CaMgF4 (P4/mmm) was studied in DFT (PBE), where its cell length a equals 3.704 Å, its unit cell dimension c equals 5.317 Å, its ρ equals 3.196 g/cm3 and its avg. NN distance rNN equals 2.245 Å. Within DFT (PBE), NbSi4C5 (I-4m2) is found to have a cell length a of 3.137 Å, a unit cell dimension c of 22.88 Å, a ρ of 3.912 g/cm3, an avg. NN distance rNN of 1.923 Å, a smallest first-neighbour distance of niobium of 2.085 Å and a longest center-to-vertex distance in the Nb coordination polyhedron of 2.085 Å.